Task: estimate the r2SCAN+D4 result for MgO in Fm-3m (at 3 GPa).
Answer: direction-averaged hole mass m_h (harmonic mean) 0.897 m₀

Task: estimate the PBE result for zinc-blende cadmium monosulfide in F-43m (-2.4% equibiaxial strain in (001)).
Answer: direction-averaged hole mass m_h (harmonic mean) 0.285 m₀, energy difference ΔE with respect to the unstrained lattice 4.804 meV atom⁻¹ and average of the two in-plane principal stresses (tension taken as positive) -1.203 GPa
Measurements on unstrained CdS (P63mc) find a hole mass of 0.8 m_e (density-of-states).

Task: estimate the PBEsol result for PbSb2O6-type SrSb2O6 in P-31m.
Answer: direction-averaged hole mass m_h (harmonic mean) 3.582 m₀

Task: estimate the r2SCAN result for cubic caesium silver bismuth chloride.
Answer: direction-averaged hole mass m_h (harmonic mean) 0.437 m₀

Q: What does PBEsol give for ordered Sc0.5In0.5N in P4/mmm (remark: doubtful)?
A: The direction-averaged hole mass m_h (harmonic mean) is 0.514 m₀.

Task: estimate the PBEsol result for CdZn2SeTe2 in I-4m2.
Answer: direction-averaged hole mass m_h (harmonic mean) 0.160 m₀, arithmetic mean of the Voigt and Reuss shear moduli 20.61 GPa, VRH-averaged elastic modulus E 54.49 GPa, C11 83.86 GPa and C12 26.61 GPa

Q: What does revPBE+D3(BJ) give for zinc-blende ZnO (at 3 GPa)?
A: The direction-averaged hole mass m_h (harmonic mean) is 0.422 m₀.
As measured, ZnO (P63mc) at ambient pressure has a hole mass of 0.59 m_e (overall value).

Q: What does WC give for cubic zinc monosulfide (at 4.5 GPa)?
A: The direction-averaged hole mass m_h (harmonic mean) is 0.357 m₀.
Experimentally, ZnS (zincblende, F-43m) at ambient pressure has a hole mass of 0.59 m_e (300 K).

Q: What does PBE give for w-boron nitride?
A: The direction-averaged hole mass m_h (harmonic mean) is 0.693 m₀.

Q: What does PBEsol give for delafossite silver indium oxide (remark: doubtful: the gap is so narrow that the bands may be inverted)?
A: The direction-averaged hole mass m_h (harmonic mean) is 1.154 m₀.